First-principles data

compound & symmetry & case & functional & remark & magnetic moment per atom [Bohr magnetons per atom] \\
\hline
GaVCGe & R3m & - & DFT-PBEsol & - & 0.08 \\
ScNi$_5$ & P6/mmm & - & DFT-r2SCAN & - & 0.31 \\
Li8MnO6 & R-3 & at 2.5 GPa & DFT-PBEsol & - & 0.20 \\
NiPS3 & C2/m & - & DFT-r2SCAN & - & 0.00 \\
MnFeNi$_6$ & P4/mmm & +1% biaxial strain in the (001) plane, other dimensions held & DFT-PBEsol & - & 1.23 \\
Cs$_2$Co$_2$ZnO$_4$ & C2/c & - & PBE+U & - & 0.00 \\
MnFe$_2$Pt$_2$Ni$_7$ & Pmm2 & - & DFT-r2SCAN & - & 1.35 \\
CoAgCu$_3$ & I4mm & +1.6% biaxial strain in the (001) plane, other dimensions held & DFT-PBEsol & - & 0.32 \\
europium digermanide & P$\bar{3}$m1 & - & DFT-PBEsol & - & 2.30 \\
Mg$_2$Nb$_2$CrO$_8$ & C2/c & - & DFT-r2SCAN & - & 0.00 \\
lead iron tantalate & P4/mmm & +1.6% biaxial strain in the (001) plane & DFT (LDA) & not the ground state & 0.34 \\
VAsBr & Cmmm & at 1 GPa & HSE03 & - & 0.00 \\
Hf3VO8 & Pmmm & - & rSCAN & - & 0.08 \\
AgCrF$_5$ & P2$_1$/c & - & DFT-r2SCAN & - & 0.29 \\
Li$_2$PdFeF$_7$ & Imma & - & DFT-r2SCAN & - & 0.27 \\
FeCl2 & - & sheet & DFT-PBEsol & - & 1.33 \\
WCrCN & I$\bar{4}$m2 & - & DFT-PBEsol & - & 0.47 \\
CoZn & P-6m2 & +1.5% biaxial strain in the (0001) plane & WC & - & 0.62 \\
Ni2H & R-3m & - & LAK & - & 0.36 \\
CsGdHgSe3 & Cmcm & - & PBE+U & - & 1.17 \\
Fe$_6$PtNi & P4/mmm & - & optB88-vdW & - & 2.10 \\
EuPbTe$_2$ & R$\bar{3}$m & +1.6% uniaxial strain along [0001] & DFT-PBE & - & 1.75 \\
TlNiVO$_4$ & Pnma & - & DFT-r2SCAN & - & 0.00 \\
TiV$_2$Au$_5$ & Ibam & - & DFT-PBE & - & 0.00 \\